Within HISS, a Sb-for-Pt substitution in a sheet of Mn1 O8 Pt3 (1 of 9 replaced) is found to have a net spin moment of the cell of 10 μB.
A Nb-for-Si substitution in C1 N4 Si2 (space group #7) (1 of 8 replaced) was studied in MS2, where its net spin moment of the cell equals 1 μB and its largest spin moment on one atom equals 0.775 μB.
A Ti-for-vanadium substitution in Mg2 O4 V1 (space group #227) (1 of 4 replaced) was studied in HSE, where its net spin moment of the cell equals 3 μB and its largest spin moment on one atom equals 0.814 μB.
Within r²SCAN, a P-for-C substitution in C2 O4 Sn1 (space group #15) (1 of 12 replaced) is found to have a net spin moment of the cell of 1 μB and a largest spin moment on one atom of 0.109 μB.